SiH2OCH(CH2N(CH3)2)(CH3) adsorbed on Ni(111) by rev-vdW-DF2 → shortest N–Ni bond length between adsorbate and surface 2.23 Å, shortest Si–Ni bond length between adsorbate and surface 2.17 Å, shortest H–Ni bond length between adsorbate and surface 1.57 Å, maximum C-C bond length within the adsorbate 1.54 Å, maximum C–N bond distance in the adsorbate 1.49 Å, internal C-O bond length of the adsorbate 1.45 Å